First-principles data

According to r2SCAN meta-GGA, Li4CaBi2 in R-3m, #166 has a calculated band gap E_g of 0.92 eV.
According to GGA-PBEsol, Au2Pd4Sn3 in P-1 has a calculated band gap E_g of 0.00 eV.
According to r2SCAN+D3(BJ), OCl2 in I41/amd, #141 (external pressure of 2 GPa) has a calculated band gap E_g of 1.25 eV.
According to GGA-PBEsol, MgCdY6In4 in P4/mmm, #123 has a calculated band gap E_g of 0.00 eV.
According to optB88-vdW, MnFeGe in Pmmn, #59 ((001) in-plane biaxial strain of +2.4%) has a calculated band gap E_g of 0.00 eV.
According to HSE06 hybrid DFT, Pb4SnS2Se3 in R-3m, #166 ((0001) in-plane biaxial strain of +2%) has a calculated band gap E_g of 0.45 eV.
At the PBEsol+DMFT level, Rb3RhH6 in Fm-3m, #225 shows a calculated band gap E_g of 3.42 eV.
At the HISS level, IrSnTe4 in P2/m, #10 (67% unlike-species pairs, P2/m ordering) shows a calculated band gap E_g of 0.00 eV.
At the rev-vdW-DF2 level, In2Ga4TeS3Se2 in Cm, #8 (shear strain of +4.5% between the [010] and [001] directions) shows a calculated band gap E_g of 0.88 eV.
According to GW (G₀W₀@HSE06), Fe3AlInSi3 in P-1, #2 ((001) in-plane biaxial strain of +1%) (remark: doubtful) has a calculated band gap E_g of 1.06 eV.
At the HSE06 hybrid DFT level, In6GaN7 in R3, #146 (uniaxially strained by -2.4% along [1-100]) shows a calculated band gap E_g of 0.68 eV.
At the PBE0 level, YLuO3 in Pnma, #62 ((100) in-plane biaxial strain of -1.5%) shows a calculated band gap E_g of 6.97 eV.
According to GGA-PBEsol, cubic TaC ((001) in-plane biaxial strain of -1.6%) has a calculated band gap E_g of 0.00 eV.
According to r2SCAN meta-GGA, CoNiSi2 in Pmc21, #26 ((001) in-plane biaxial strain of -1%) has a calculated band gap E_g of 0.00 eV.
At the r2SCAN meta-GGA level, IrCu2Al4 in Cmmm, #65 (external pressure of 3 GPa) shows a calculated band gap E_g of 0.00 eV.
According to PBEsol+SOC, Cr4Zn2CN in P-3m1, #164 has a calculated band gap E_g of 0.00 eV.
At the HSE06 hybrid DFT level, YCuNiGe2 in I-4m2, #119 shows a calculated band gap E_g of 0.00 eV.
At the HSE06 hybrid DFT level, Cu2Bi2O7 in C2/m, #12 shows a calculated band gap E_g of 0.00 eV.
At the HSE06 hybrid DFT level, HfSiGe2O8 in C2/m, #12 shows a calculated band gap E_g of 4.37 eV.
According to HSE06 hybrid DFT, VHf2NbO8 in Cmm2, #35 has a calculated band gap E_g of 2.53 eV.
According to r2SCAN meta-GGA, MnGaSn in I4/mmm (spins ferromagnetic) has a calculated band gap E_g of 0.00 eV.
According to WC, TiPtSn in P63/mmc has a calculated band gap E_g of 0.00 eV.
At the RS-DDH level, BiInCl6 in R-3, #148 shows a calculated band gap E_g of 4.18 eV.
According to r2SCAN meta-GGA, CaLaAuGa in P42/mmc, #131 has a calculated band gap E_g of 0.00 eV.
According to DD-r2SCANH, C18H8N4O2 in C2/m, #12 (external pressure of 0.5 GPa) has a calculated band gap E_g of 3.85 eV.
At the r2SCAN meta-GGA level, V6Ru7 in R-3m, #166 (uniaxially strained by -1.5% along [0001]) shows a calculated band gap E_g of 0.00 eV.
At the HSE06 hybrid DFT level, CaHfN2 in I41/amd, #141 (at the lattice parameters of CaTiN2) shows a calculated band gap E_g of 0.60 eV.
At the HSE06 hybrid DFT level, MgHgGe2P4 in I-4 (+2.4% uniaxial strain along [001], other dimensions held) shows a calculated band gap E_g of 1.77 eV.
At the GGA-PBEsol level, In4B2P5Sb in P3m1, #156 shows a calculated band gap E_g of 0.00 eV.
According to vdW-DF-C09, V2CrGaO6 in R3, #146 has a calculated band gap E_g of 0.00 eV.
According to GW (G₀W₀@PBE), InAl3P3Sb in Pmm2, #25 has a calculated band gap E_g of 1.50 eV.
According to DFT-LDA, BaMoF6 in R-3, #148 has a calculated band gap E_g of 0.00 eV.